Calculated properties

crystal  case  method  remark  BE(W 4f7/2) relative to the Fermi edge with single-line experimental calibration [eV]  W 4f7/2 core-level shift with respect to the substrate line [eV]
W(110) slab with a p(2×1) array of O adatoms in threefold-coordinated hollows (½ monolayer)  surface W atom (bonded to O and 10 W, and to O of the adsorbate; 1.2 Å below the adsorbate-free surface's top heavy atom; one of 2 alike) beside reacted HCOOH (split into CH2O (on W) and O (on W)), adsorbed at an areal density of 0.88/nm²  PBEsol ΔSCF on r2SCAN+rVV10 geometries  its lab check passed, but had no case like this; other products may be lower  31.66  0.27